DFT results

Formula  Symmetry  Method  Result
CsNa2TiBr6  No. 1  HSE06  calculated direct gap Eg^dir 2.66 eV
Y2PdPt  P21/m  r2SCAN  unscreened Drude plasma energy 4.35 eV; smallest principal Drude plasma energy ħω_p 3.33 eV; lowest plasmon excitation energy 11.82 eV; percentage of solar radiation absorbed by an opaque slab 44 %; fraction of daylight transmitted by a 10-nm-thick film 31 %; spectral width of the indefinite-permittivity range 0.00 eV
Li4Ba3P4  No. 71  r2SCAN  CBM effective mass 0.54 m0
alpha-PtO2  No. 186  r2SCAN+rVV10  platinum 5d occupation number per atom 7.6; centre of gravity of the occupied Pt 5d states with respect to the top of the valence band -3.77 eV; oxygen 2p occupation number per atom 4.8; centre of gravity of the occupied O 2p states with respect to the top of the valence band -4.33 eV
Zr2Se3  C2/m  r2SCAN  bulk elastic modulus 71 GPa
IrPdZnIn  No. 47  r2SCAN  absorptive part of the interband relative permittivity at 0.5 eV 46; absorptive part of the interband relative permittivity at 0.75 eV 27; absorptive part of the interband relative permittivity at 1 eV 18; absorptive part of the interband relative permittivity at 1.25 eV 20; absorptive part of the interband relative permittivity at 1.5 eV 22; absorptive part of the interband relative permittivity at 2 eV 18
Nb5GaP2  No. 140  r2SCAN  absorptive part of the interband relative permittivity at 3 eV 15; absorptive part of the interband relative permittivity at 5 eV 12
C11H18N2O3S2  No. 2  r2SCAN with spin–orbit coupling  VB spin splitting 0.00 meV; valence-band spin-splitting constant 0.00 eV Å; SOC-induced conduction-band spin splitting 0.00 meV; coefficient α of the linear-in-k spin splitting in the conduction band 0.00 eV Å